| Formula | Space group | Method | Result |
|---|---|---|---|
| RbGaGeS₄ | P2₁ | r2SCAN+rVV10 | nearest neighbours (Ge–S) 2.20 Å; nearest neighbours (Ga–S) 2.22 Å; nearest neighbours (Rb–S) 3.35 Å |
| LiInSe2 | Pna21 | r2SCAN+rVV10 | nearest neighbours (Li–Se) 2.53 Å; nearest neighbours (In–Se) 2.58 Å |
| intermetallic Ba₃Pd₂Ag₄ | C2/m | DFT (r2SCAN) | nearest neighbours (Pd–Ag) 2.73 Å; nearest neighbours (Ba–Pd) 3.41 Å; nearest neighbours (Ba–Ag) 3.44 Å |
| Pd2CuAs | Fm-3m | DFT (r2SCAN) | nearest neighbours (Pd–As) 2.65 Å; nearest neighbours (Pd–Cu) 2.65 Å |